Computed values

Compound  Symmetry  Method  Calculated energy band gap [eV]
PbB2O3F2  P31m  DFT-HSE06  6.81